DFT results

compound; system; theory; remark; result
F-covered Si(111) with one adatom bound to each topmost Si; "etch step (*Si)SiF3 + HCl(g) → *SiH + SiClF3(g) (HCl breaking the last Si-Si back bond; once the site has reacted with 2 F2), 1.15 nm² surface cell"; RPBE//r2SCAN+rVV10; "not checked against measurements; an adsorbed atom starts beneath the surface"; "reactant adsorption energy (negative if bound) 0.30 eV; energy of reaction for the most favourable site examined, with reactants and products at infinite separation -1.93 eV"
α-cristobalite SiO2(101) with 4.9 single silanols per nm²; etch step (*O)3Si(OH) + HCOOH(g) → (*O)2Si(OCHO)(OH) + *OH (HCOOH breaking the Si-O back bond), 1.63 nm² cell; HSE06-D3(BJ)//r2SCAN+rVV10 with a ωB97M-V cluster correction; not checked against measurements; "reactant adsorption energy (negative if bound) -0.80 eV; energy of the product state with respect to the non-interacting reactants 0.65 eV"